compound; space group; system; functional; remark; electron affinity [eV]; expt.
WMo2S6; Cm; sheet, 1 layer; GGA-PBEsol; -; 4.11; -
wurtzite AlN; P63mc; (10-10) surface, 13.5 Å film; HSE06@PBE; -; 2.58; AlN (wurtzite, P63mc): electron affinity = 1.9 eV (298 K)
ordered In₀.₅Al₀.₅P; P4̄m2; (100)-oriented surface, d_slab = 14.0 Å; HSE06@PBE; -; 4.06; -
Bi₂Sb₂Se₃Te₃; Cm; (010)-oriented surface, d_slab = 4.2 Å; GGA-PBEsol; -; 3.22; -
ordered GaSe₀.₆₂₅S₀.₃₇₅; Cm; nanosheet, layer number N = 1; HSE06@PBE; doubtful; 3.48; -
Pt₂SSe₂Te; P3m1; nanosheet, layer number N = 1; vdW-DF-cx; doubtful; 4.73; -
ZnTe; -; (110) film, about 9 Å thick, with Se for the outermost Te; HSE06@PBE; -; 3.87; -
SrFe2As2; I4/mmm; (101) surface, 3.7 Å film; GGA-PBEsol; -; 4.27; -
ordered Sc₀.₆Al₀.₄N; Immm; (010)-oriented surface, d_slab = 8.8 Å; WC; -; 3.02; -
AgBiAsI; R3m; (112̄0)-oriented surface, d_slab = 12.5 Å; r²SCAN; doubtful: the cells may differ in a second way, such as a distortion that only some of them made, so their differences needn't come from the stated change; 3.89; -
MgZnPI; P3m1; (112̄0)-oriented surface, d_slab = 6.4 Å; optB88-vdW; -; 3.50; -
1T-SnSe₂; -; nanosheet, 5L; PBE+D3(BJ); -; 5.30; SnSe2 (P-3m1): electron affinity = 5.18 eV (n-type)